Computed values

Task: estimate the HSE06-D3(BJ)//r²SCAN+rVV10 result for the etch step (*O)SiF3 + Cl2(g) → *OCl + SiClF3(g) (Cl2 breaking the last Si-O back bond; once the site has reacted with 2 HF) on α-cristobalite SiO₂(101) surface with 4.9 NH₂ groups per nm² (1.63 nm² surface cell) (remark: the surface is metastable, as it has a lower form).
Answer: bottom of the slab's unoccupied states relative to vacuum at the end of the step, with any evolved gas removed -1.74 eV

Q: What does r²SCAN+rVV10 give for the band of the bend of CH bonded to two C and Ru (mixed with the C-C stretch of CH bonded to two C and Ru; the highest in wavenumber of 7 such; one mode per cell) at the reacting site after the step C5H5* → C5H4* + H* (earlier: Cp is adsorbed alone) on bare Ru(0001) (1.0 nm² cell) (remark: not checked against measurements; the product may have lower forms)?
A: The IR intensity per cell from the dynamic dipole normal to the surface is 0.0 km/mol.

Task: estimate the HSE result for a regular Si-Si bond + N near the SiO₂/Si(001) interface (model 3) (1.6 angstroms inside the silicon from interface 1) (remark: one site in one model; the defect moves or rebonds away from this site).
Answer: total spin magnetisation in charge state +1 0.00 Bohr magnetons, shortest bond length of the N atom, to Si, charge state +1 1.679 Å and q_IAO(N), charge state +1 -1.10 e

Q: What does r²SCAN give for the recoil ejection of F from the surface of p(2×2)-reconstructed Ge(100) slab (initially adsorbate-free, tilted dimers) with F added at a surface density of 15.6 nm⁻² (topmost F, bonded to 1 surface Ge atom, initial velocity along the outward normal, 1.28 nm² supercell, T = 0 K) (remark: this method missed its lab check on differences between elements' cohesive energies)?
A: The unrelaxed removal energy of neutral F (all atoms fixed) is 5.03 eV.

Task: estimate the r²SCAN ΔSCF on r²SCAN+rVV10 geometries result for an N atom (in C16H41N4Ta; bonded to 2 C and Ta) of reacted Ta(NtBu)(NEt2)3 (turned into C16H41N4Ta (with H2 from the slab, on O)) on amorphous Al₂O₃ surface at a coverage of 7.2 OH per nm² (at a coverage of 0.45/nm²) (remark: its lab check passed, but had no case like this; one small patch, and a learned potential made the glass; the surface is metastable, as it has a lower form; other products may be lower).
Answer: N 1s BE (vs. E_vac of the adsorbate-free surface, one-point calibration to experiment) 403.56 eV

Task: estimate the r²SCAN result for Mn at the Ir(111)/α-Al₂O₃(0001) coincidence interface with Al-terminated α-Al₂O₃ (area per solute 0.77 nm², supercell with 3:1 surface cells, rotation angle 30°, in-plane strains in Al₂O₃ of -1.1% and -1.1%) (remark: not checked against measurements; an idealized interface, with no sites tried inside the Al2O3; the cell's two interfaces act on each other across the thin layer).
Answer: solute segregation energy to the lowest-energy site from a substitutional site in bulk Ir (negative if bound) -0.42 eV

Task: estimate the LC-ωPBE-D3(BJ)/SMD//B3LYP-D4 result for attack by H₂F₃⁻(aq) on the SiON model cluster Si(OSiH₃)₂(NH₂)-NHSiH₃ with rupture of the Si–N bond (3 additional explicit water molecules, 1 M etchant, associative pathway, not the lowest path found) (remark: this method missed its lab check; ωB97M-V's Si-N barriers are far below those from measured etch rates).
Answer: ΔG‡(25 °C, largest rise from reactants or any earlier minimum) 48.9 kJ mol⁻¹

Task: estimate the GGA-PBEsol result for cubic rocksalt (B1) ZnO with lithium and gallium substituting 16.7% and 16.7% of the cations, respectively (unstressed, disorder represented by a single Zn₃₂Li₈Ga₈O₄₈ quasirandom cell) (remark: the same calculation in HSE06 missed its lab check).
Answer: computed Eg (counting any defect levels) 1.21 eV